Calculated properties

* Ta at the coincidence interface between Ru(0001) and bilayer graphene, energetically preferred site, 0.82 nm² of interface per solute atom, supercell of 13:16 surface unit cells, rotated 13.9°, graphene strain -1% and -1%: r2SCAN+rVV10 (remark: an idealized interface, with no sites tried inside the graphene) shortest Ta-C distance from the solute 2.45 Å, shortest Ta-Ru distance from the solute 2.70 Å, Bader charge of the Ta solute 1.40 e, Hirshfeld magnetic moment of the Ta solute 0.00 μB, Voronoi volume of the Ta solute 14.3 Å³